With HSE06+D3(BJ), we obtain for P2S3 (Pmn21, orthorhombic) a volume of 23 Å^3/atom.

With SCAN, we obtain for MgAgScTe3 (Cm, monoclinic) a calculated electronic band gap of 1.6 eV.

With SevenNet-0 (machine-learned potential), we obtain for Mg2CdNi3Zn2 (Immm, orthorhombic) (on the lattice of Mg2CdPd3Zn2) (remark: without LO-TO splitting) a highest-frequency Γ mode without LO–TO splitting of 221 cm⁻¹.

Calculations on NbV2Si6 (C222) with PBEsol yield a Debye temperature from elastic constants of 754.4 K.

With PBEsol, we obtain for CsH2As (Amm2, orthorhombic) an ε_s of 10.

Calculations on LuNi4Au (F-43m) with LDA yield a volume of 13 Å^3/atom.

With HSE06, we obtain for ZrHfS3Se (P3m1, trigonal) an electron effective mass of 0.67 m₀.

With MACE-MPA-0 (machine-learned potential), we obtain for Y2Co2Ga (Immm) a volume of 18 Å^3/atom.